Calculated properties

compound, symmetry, system, method, remark, result
Hf/AlGaSb₂ (001) contact, -, -, DFT-r2SCAN, -, interface energy 0.16 J/m²
RuBaO₄F, P1̄, 99Ru Mössbauer spectroscopy, DFT-r2SCAN, -, field gradient's asymmetry (Ru) 0.19
SrNa₂P₄O₁₂, P4/nbm, hole carriers, r2SCAN + spin-orbit coupling, -, highest power factor over relaxation time (900 K) 8.9 ×10¹⁰ W/(m K² s)
V₃IrO₉, C2/c, "W substituting for vanadium (W_V), 8f site at (0.12, 0.1, 0.18), most favorable growth conditions for the defect", r2SCAN with HSE06 band edges, further charges may be stable, formation energy with Fermi level at valence band top (charge +1) 0.47 eV
P63/mmc Hf(10-10) on I41md NbP(001), -, -, r2SCAN+rVV10, the work of separation and contact potential missed their lab checks, work of separation 3.86 J/m²; contact potential -0.52 eV
C2/m Al₂O₃ (100)/Pbca PdSe₂ (001) heterojunction, -, -, r2SCAN+rVV10 with HSE06 band edges, -, conduction offset (film less substrate) 3.41 eV
Bi₄GeTe₇, P3̄m1, conduction electrons, HSE06 + spin-orbit coupling, -, highest power factor over relaxation time (300 K) 2.5 ×10¹⁰ W/(m K² s); highest power factor over relaxation time (600 K) 7.3 ×10¹⁰ W/(m K² s); highest power factor over relaxation time (900 K) 16 ×10¹⁰ W/(m K² s)
AuPdMg₄La₂, Amm2, -, DFT-r2SCAN, -, quadrupole coupling size (Au) 390 MHz; highest NQR line (Au) 197 MHz